DFT results

With r2SCAN, we obtain for N-on-O substitutional defect near the amorphous HfO2/amorphous InGaZn4O7 heterointerface (0.7 Å from interface 2 in a-HfO2, coordinated by 3 Hf) (remark: one site in one model; one charge is only metastable; includes a wider rearrangement of the stack; not converged with the cell's size; its depth differs with its charge; the same calculation in HSE06 missed its lab check) a thermodynamic transition level ε(+3/+2) relative to the valence band maximum of amorphous InGaZn4O7 of 1.38 eV.